Calculated properties

formula	symmetry	case	functional	remark	result
SnCuAgTe3	#11	-	PET-OMat-S (machine-learned potential)	-	formation energy -0.10 eV/atom
Nb2Pd4InGa	Pmmm	-	r2SCAN	-	density of electronic states g(E) within roughly 0.4 eV on either side of the Fermi level 0.622 states/eV per atom
Cs3Tl2GaO6	C2/m	-	rMS-RPBEl	-	energy of mixing ΔE_mix (reference states: CsTlO2 and CsGaO2, both in space group R-3m) 6.347 meV/atom
GaMnGe(001) slab	#139	11.5 Å thick	PBEsol	-	density of electronic states g(E) within roughly 0.2 eV on either side of the Fermi level 0.721 states/eV per atom; largest on-site spin moment 2.030 μ_B
ZnSrB2O5	#5	neutral B vacancy defect, 27-site supercell, all Δμ = 0 relative to the elemental phases	HSE06	doubtful: it includes the strain energy of another functional's geometry	E_form 8.70 eV
ordered LuTa0.5Nb0.5O4	#3	Zr substitutional on Lu (site 2 of 2), substituted fraction x = 1/4	r2SCAN+rVV10	-	total magnetization of the cell 1 μ_B; largest on-site spin moment 0.201 μ_B
ZnCu2Sc3	#164	neutral Zn vacancy defect, cell size N_atoms = 36	HSE06	-	density of electronic states g(E) within roughly 0.4 eV on either side of the Fermi level 0.547 states/eV per atom
In5GaP4Sb2	Pm	Al substituting for In (site 1 of 5), 1 in 10	LDA	doubtful: it includes the strain energy of another functional's geometry	energy of substitution -0.58 eV
Nb6Si5	C2/c	neutral Nb vacancy (5-fold site), 44-atom cell	PBEsol	-	density of electronic states g(E) within roughly 0.4 eV on either side of the Fermi level 0.530 states/eV per atom
AlCoAg2F7 weberite	-	neutral Ag vacancy defect (4-fold site), cell size N_atoms = 44	PBEsol	doubtful	calculated width of the largest electronic gap close to EF 0.810 eV
Ag3PSe4	#31	Cr substitutional on Ag (site 2 of 2), substituted fraction x = 1/12	PBEsol+SOC	-	total magnetization of the cell 4.923 μ_B; largest on-site spin moment 3.801 μ_B; maximum absolute local orbital moment 0.010 μ_B
fergusonite gadolinium niobate(110) slab	-	9.6 Å thick	r2SCAN	-	ionization energy 5.45 eV